Compound	Symmetry	measured	Theory	Result
monoclinic CaSrIBr₃	#14	-	r2SCAN meta-GGA	ε∞ 3.47
rhombohedral Zr₃BiF₁₅	#160	-	r2SCAN meta-GGA	ε∞ 2.63; lowest optical phonon frequency 22 cm⁻¹; highest optical phonon frequency for q → 0 including the nonanalytic term 646 cm⁻¹; highest principal index of refraction 1.62; maximum principal value of the zirconium Born effective charge tensor 5.54 e
cubic InScF₆	#225	-	r2SCAN meta-GGA	ε∞ 2.06; frequency of the softest optical mode at the Brillouin-zone center -33 cm⁻¹; highest optical phonon frequency for q → 0 including the nonanalytic term 653 cm⁻¹
rhombohedral InAlB₂O₆	#148	-	HSE06 hybrid DFT	ε∞ 3.19; frequency of the softest optical mode at the Brillouin-zone center 199 cm⁻¹; highest optical phonon frequency for q → 0 including the nonanalytic term 1443 cm⁻¹
β-sodium disulfide	-	-	r2SCAN meta-GGA	ε∞ 3.73; lowest optical phonon frequency 67 cm⁻¹; highest optical phonon frequency for q → 0 including the nonanalytic term 450 cm⁻¹; vibrational frequency of sodium moving in phase with its own copies 171 cm⁻¹
orthorhombic LaCs₂I₃Br₂	#63	-	r2SCAN meta-GGA	ε∞ 3.50; frequency of the softest optical mode at the Brillouin-zone center 18 cm⁻¹; highest optical phonon frequency for q → 0 including the nonanalytic term 156 cm⁻¹
trigonal barium fluoride	#164	BaF2 (Fm-3m): electronic permittivity 2.09	r2SCAN meta-GGA	ε∞ 2.33
hexagonal tungsten trioxide	#176	WO3 (P21/c): electronic permittivity 5 (300 K)	r2SCAN meta-GGA	ε∞ 3.43; frequency of the softest optical mode at the Brillouin-zone center 37 cm⁻¹; highest optical phonon frequency for q → 0 including the nonanalytic term 1057 cm⁻¹
TlAsTe2	R-3m	-	r2SCAN meta-GGA	ε∞ 33.97
tetragonal LaKO₂	#129	-	r2SCAN meta-GGA	ε∞ 2.95
triclinic BeBiF₅	#1	-	r2SCAN meta-GGA	ε∞ 2.64
monoclinic SnZr₃O₈	#3	-	r2SCAN meta-GGA	ε∞ 4.56; frequency of the softest optical mode at the Brillouin-zone center 125 cm⁻¹; highest optical phonon frequency for q → 0 including the nonanalytic term 768 cm⁻¹; average frequency ω_avg of the polar lattice vibrations 217 cm⁻¹
tetragonal Cd₂Mg₂KAs₃	#115	-	r2SCAN meta-GGA	ε∞ 8.46; lowest optical phonon frequency 45 cm⁻¹; highest optical phonon frequency for q → 0 including the nonanalytic term 284 cm⁻¹; vibrational frequency of potassium moving in phase with its own copies 67 cm⁻¹
monoclinic ULiSiO₅	#9	-	PBEsol+U	ε∞ 3.55; frequency of the softest optical mode at the Brillouin-zone center 80 cm⁻¹; highest optical phonon frequency for q → 0 including the nonanalytic term 1022 cm⁻¹
rhombohedral InBi₂KO₆	#146	-	r2SCAN meta-GGA	ε∞ 5.64; frequency of the softest optical mode at the Brillouin-zone center 109 cm⁻¹; highest optical phonon frequency for q → 0 including the nonanalytic term 652 cm⁻¹; average frequency ω_avg of the polar lattice vibrations 179 cm⁻¹
tetragonal Sc₃IF₈	#107	-	r2SCAN meta-GGA	ε∞ 2.71; lowest optical phonon frequency -13 cm⁻¹; highest optical phonon frequency for q → 0 including the nonanalytic term 660 cm⁻¹; highest principal index of refraction 1.65; maximum principal value of the scandium Born effective charge tensor 4.92 e
orthorhombic cesium zirconate	#63	-	r2SCAN meta-GGA	ε∞ 3.33; frequency of the softest optical mode at the Brillouin-zone center 45 cm⁻¹; highest optical phonon frequency for q → 0 including the nonanalytic term 725 cm⁻¹; average frequency ω_avg of the polar lattice vibrations 62 cm⁻¹; ionic contribution to the static dielectric constant 10.3
monoclinic lutetium niobate	#13	-	r2SCAN meta-GGA	ε∞ 4.70; frequency of the softest optical mode at the Brillouin-zone center 112 cm⁻¹; highest optical phonon frequency for q → 0 including the nonanalytic term 841 cm⁻¹
rhombohedral IrBaLiH₆	#160	-	r2SCAN meta-GGA	ε∞ 3.54; frequency of the softest optical mode at the Brillouin-zone center 93 cm⁻¹; highest optical phonon frequency for q → 0 including the nonanalytic term 2072 cm⁻¹
monoclinic AgNaAs₂S₄	#5	-	r2SCAN meta-GGA	ε∞ 9.12; frequency of the softest optical mode at the Brillouin-zone center -11 cm⁻¹; highest optical phonon frequency for q → 0 including the nonanalytic term 381 cm⁻¹
monoclinic LiAgS₂O₈	#14	-	r2SCAN meta-GGA	ε∞ 4.60; frequency of the softest optical mode at the Brillouin-zone center -140 cm⁻¹; highest optical phonon frequency for q → 0 including the nonanalytic term 1317 cm⁻¹
monoclinic tantalum pentoxide	#15	Ta2O5 (phase not stated): electronic permittivity 4.84 (refractive index squared)	r2SCAN meta-GGA	ε∞ 4.83; lowest optical phonon frequency 27 cm⁻¹; highest principal index of refraction 2.24; maximum principal value of the tantalum Born effective charge tensor 9.57 e
LiAgZnS2	P2/m	-	r2SCAN meta-GGA	ε∞ 6.41
orthorhombic ScBeKTe₃	#63	-	r2SCAN meta-GGA	ε∞ 6.80; lowest optical phonon frequency 35 cm⁻¹; highest optical phonon frequency for q → 0 including the nonanalytic term 437 cm⁻¹; highest principal index of refraction 2.84; maximum principal value of the scandium Born effective charge tensor 4.89 e
monoclinic zirconium tetrafluoride	-	-	r2SCAN meta-GGA	ε∞ 2.71; frequency of the softest optical mode at the Brillouin-zone center 86 cm⁻¹; highest optical phonon frequency for q → 0 including the nonanalytic term 690 cm⁻¹; average frequency ω_avg of the polar lattice vibrations 215 cm⁻¹
rhombohedral SrBaNF	#160	-	r2SCAN meta-GGA	ε∞ 4.67; frequency of the softest optical mode at the Brillouin-zone center 76 cm⁻¹; highest optical phonon frequency for q → 0 including the nonanalytic term 466 cm⁻¹; average frequency ω_avg of the polar lattice vibrations 115 cm⁻¹
tetragonal AlTlSe₂	#140	-	r2SCAN meta-GGA	ε∞ 7.62
tetragonal sodium tetrabromogallate	#88	-	r2SCAN meta-GGA	ε∞ 3.23
tetragonal Mg₂BaF₆	#123	-	r2SCAN meta-GGA	ε∞ 2.05; frequency of the softest optical mode at the Brillouin-zone center 120 cm⁻¹; highest optical phonon frequency for q → 0 including the nonanalytic term 700 cm⁻¹
monoclinic ScCuPbS₃	#12	-	r2SCAN meta-GGA	ε∞ 9.42; frequency of the softest optical mode at the Brillouin-zone center 32 cm⁻¹; highest optical phonon frequency for q → 0 including the nonanalytic term 375 cm⁻¹
monoclinic VBe₂O₃F₃	#5	-	r2SCAN meta-GGA	ε∞ 2.65; frequency of the softest optical mode at the Brillouin-zone center 38 cm⁻¹; highest optical phonon frequency for q → 0 including the nonanalytic term 1063 cm⁻¹
cubic YSr₂SbO₆	#225	-	r2SCAN meta-GGA	ε∞ 3.67; frequency of the softest optical mode at the Brillouin-zone center -170 cm⁻¹; highest optical phonon frequency for q → 0 including the nonanalytic term 819 cm⁻¹